Cd3 Ga4 Pt1 Sr2 [P-4m2]
functional: PBEsol
remark: without LO-TO splitting
highest optical phonon frequency at Γ: 202 cm^-1

Ga5 Ru2 Sr1 [Immm], [010]–[100] shear strain: +1.5%
functional: PBEsol
computed E_gap: 0.00 eV

ordered TiIn0.5Ga0.5 [P4/mmm]
functional: PBEsol+DMFT
largest screened d-shell local moment in the paramagnetic phase: 0.271 μB
largest instantaneous d-shell magnetic moment: 1.653 μB
QP mass enhancement: 1.308

Rh3AgCu4 [Cm]
functional: r²SCAN
average nearest-neighbor distance at the 12-coordinate Rh site: 2.649 Å

Sc2Ge2O7 [C2/m], on the lattice of Sc2Si2O7
functional: LAK
hole effective mass mh* harmonically averaged over directions: 1.701 m₀

Re1 Ti8 [I4/mmm]
functional: PBEsol
density: 6.476 g/cc
⟨dNN⟩: 2.689 Å
lattice parameter a: 9.710 Å
c-axis lattice parameter: 3.096 Å
mean first-shell distance at the Ti site: 2.883 Å

bismuth-IV [Cmce], under uniaxial strain of -2% in the [010] direction
functional: HSEsol
computed E_gap: 0.00 eV
measured: Bi (phase not stated): band gap = 0.8 eV (monolayer, planar honeycomb bonded to SiC(0001), topologically nontrivial gap)

Ca2 N5 Zr2 [P4/mmm], same cell size and shape as Ba2Zr2N5
functional: r²SCAN
density of electronic states g(E) within roughly 0.2 eV on either side of the Fermi level: 0.532 states/eV per atom

O4 Pt1 Ti1 [Imm2]
functional: LDA
density of electronic states g(E) within roughly 0.4 eV on either side of the Fermi level: 0.180 states/eV per atom

Ga2 N5 Y3 [C2/m]
functional: GW (G0W0 from PBE)
computed direct gap Eg,dir: 2.448 eV

Au2 Bi1 La1 S4 [P2/m]
functional: MACE-MPA-0 (machine-learned potential)
remark: doubtful: it relaxed to a cell whose proportions differ from the given one's by over 8%
formation energy from the elements: -0.58 eV atom⁻¹

KAgMnCl6 [P312]
functional: PBEsol
remark: without LO-TO splitting
highest optical phonon frequency at Γ: 320 cm^-1

C1 N3 Nb3 Ti1 [P3m1]
functional: r²SCAN
mean atomic volume: 10.7 Å³/atom

ordered Sc2Te0.5Se2.5 [C2], under uniaxial strain of +1.2% in the [100] direction
functional: PET-OMat-S (machine-learned potential)
strain energy: 0.646 meV atom⁻¹
σ_uniaxial (tensile > 0): 0.703 GPa

Mn1 Mo1 Ni2 [I4/mmm]
functional: PBEsol+DMFT
largest screened d-shell local moment in the paramagnetic phase: 1.879 μB
largest instantaneous d-shell magnetic moment: 2.652 μB
QP mass enhancement: 3.024

Al1 Ge2 Ni7 [I4/mmm], biaxial ε∥ = +0.75%, (001) plane
functional: r²SCAN
computed E_gap: 0.00 eV

Al2 Ca2 Se3 Te2 [P-3m1]
functional: vdW-DF
formation energy from the elements: -1.40 eV atom⁻¹

S6 Ta1 Zr2 [C2/m]
functional: r²SCAN+rVV10
mean atomic volume: 21.6 Å³/atom

Mn3PtPdNi7 [Pmmm]
functional: PBEsol
longest Pd–neighbour distance in the first coordination sphere: 2.648 Å

Cs2 H5 In1 [P4/mmm]
functional: PBEsol
mean atomic volume: 20.9 Å³/atom

In1 Ni4 [Immm], spin-paired calculation
functional: r²SCAN
lattice parameter a: 2.783 Å
unit-cell parameter b: 3.241 Å
c-axis lattice parameter: 13.61 Å
density: 9.455 g/cc
⟨dNN⟩: 2.474 Å

ordered Ga0.5Al0.5P [P3m1], biaxial ε∥ = +2%, (0001) plane
functional: GFN1-xTB (tight binding)
mean atomic volume: 22.6 Å³/atom

Cd1 Cl6 Cs1 Ir1 [P312]
functional: vdW-DF-cx
arithmetic mean of the Voigt and Reuss shear moduli: 6.83 GPa
E_VRH: 18.54 GPa
elastic stiffness coefficient c11: 36.70 GPa
elastic stiffness coefficient c12: 21.28 GPa
elastic stiffness coefficient c13: 16.12 GPa

Mg5 Se3 Te3 Zn1 [P3m1], biaxial ε∥ = +0.75%, (11-20) plane
functional: HSE06
computed direct gap Eg,dir: 2.437 eV
hole effective mass mh* harmonically averaged over directions: 0.408 m₀
strain energy: 0.688 meV atom⁻¹
mean in-plane stress (negative in compression): 0.528 GPa

ordered Ba2.5Sr0.5Ti2O7 [Amm2]
functional: PBEsol
computed E_gap: 1.90 eV

ordered HfPtS3Te0.5Se0.5 [P1]
functional: r²SCAN50
computed direct gap Eg,dir: 3.374 eV

ordered CGe0.5Si0.5 [R3m]
functional: r²SCAN+rVV10
mean atomic volume: 12.0 Å³/atom

N1 Y5 [R-3m]
functional: r²SCAN-L
density of electronic states g(E) within roughly 0.2 eV on either side of the Fermi level: 1.080 states/eV per atom

Ag2 C2 O6 Sr1 [P-3]
functional: HSE06
computed E_gap: 4.03 eV

N2 Sc3 Y1 [P63/mmc], biaxial ε∥ = -1.2%, (0001) plane
functional: SCAN+rVV10
computed E_gap: 0.00 eV

CdSb2 [Pa-3]
functional: LDA
remark: doubtful: it includes the strain energy of another functional's geometry
structural energy difference relative to the I4122 form: 116.5 meV atom⁻¹

Co1 Fe1 La2 O6 [R-3], under uniaxial strain of -2.25% in the [0001] direction
functional: PET-OMat-S+D3(BJ) (machine-learned potential)
mean atomic volume: 11.4 Å³/atom